First-principles data

* CuPt-ordered Ga₂PAs, (112̄0) facet, 6.0 Å film: PBE+D3(BJ) (remark: doubtful: it includes the strain energy of another functional's geometry) surface energy 0.92 J/m²